Mo(110) with adsorbed CH3CHCHC(CH3)O by rev-vdW-DF2 -> shortest adsorbate-to-substrate C–Mo bond distance 2.15 angstrom, shortest adsorbate-to-substrate H–Mo bond distance 2.04 angstrom, shortest adsorbate-to-substrate O–Mo bond distance 2.12 angstrom, maximum C–H bond distance in the adsorbate 1.15 angstrom, r_max(C–C), adsorbate-internal bonds 1.52 angstrom, C–O bond length in the adsorbate 1.48 angstrom